First-principles data

Q: What does TASK on r2SCAN geometries give for F-43m SiGe containing 2.2×10²⁰ cm⁻³ of Al_Si defects (0.926% of Si sites) (long-range-ordered alloy, regularly spaced neutral dopants, constrained to the pristine r2SCAN cell, no SO coupling) (remark: not checked against measurements)?
A: The VBM position above EF is 0.148 eV and the EC − EF is 1.231 eV.

Task: estimate the LAK on r2SCAN geometries result for Al-substituted Si3Ge (P-4m2, 3.12% of Ge atoms replaced, dopant density 3.8×10²⁰ cm⁻³) (long-range-ordered alloy, regularly spaced neutral dopants, constrained to the pristine r2SCAN cell, no SO coupling) (remark: not checked against measurements).
Answer: VBM position above EF 0.175 eV and EC − EF 1.066 eV

Q: What does r2SCAN give for heavily aluminum-doped germanium (Fd-3m, 3.12% of sites substituted, 1.4×10²¹ cm⁻³) (neutral dopants in a periodic supercell, undoped r2SCAN lattice parameters, without SOC, CBM taken at L) (remark: not checked against measurements)?
A: The valence band maximum relative to the Fermi level in the undoped crystal with the same hole density and a uniform neutralising background is 0.492 eV.

Q: What does r2SCAN on r2SCAN+rVV10 geometries give for 2H-WS2:Ta (P63/mmc, [Ta] = 3.7×10²⁰ cm⁻³, 2% of W sites) (neutral dopants periodically arranged in the layered bulk, cell fixed to the undoped r2SCAN+rVV10 one, spin-orbit interaction omitted) (remark: not checked against measurements)?
A: The VBM position above EF is 0.247 eV and the EC − EF is 1.370 eV.